Calculated properties

r2SCAN predicts that a neutral H(i) center in ordered AlP0.5As0.5 in Pmn21 (32-atom cell, chemical potentials of the pure elements) (remark: doubtful: it includes the strain energy of another functional's geometry) has a formation enthalpy of 2.33 eV.
r2SCAN gives the WMoC (010) surface in Pna21 (t_film = 6.1 Å) a D(E) averaged from about 0.2 eV below to about 0.2 eV above EF of 0.666 states/eV per atom.
PBE predicts that a 2D sheet of MnBiSbTe4 has a maximum spin magnetic moment on a single atom of 4.428 μB.
PBEsol gives a neutral Sc vacancy in L12 ScPd3 in Pm-3m (32-atom cell, Pd-rich) a formation enthalpy of 1.87 eV.
PBE gives a neutral Vac(Zr) center (site 1 of 2) in ordered Zr0.8Ti0.2C in C2/m (30 atoms/cell) a D(E) averaged from about 0.4 eV below to about 0.4 eV above EF of 0.301 states/eV per atom.
MS2 gives a neutral Cd(Sn) center (site 2 of 2) in Cd2Sn3O8 in C2/m (26 atoms/cell) a total spin magnetic moment of the cell of 2 μB and a maximum spin magnetic moment on a single atom of 0.245 μB.
PET-OMat-S (machine-learned potential) predicts that the marcasite-type iron diphosphide (010) surface (t_film = 8.4 Å) has a surface energy per unit area of 1.67 J m-2.
SevenNet-0 (machine-learned potential) gives the (10-10) surface of NiAs-type SnCu in P63/mmc (3.6 Å film) a surface energy per unit area of 0.48 J m-2.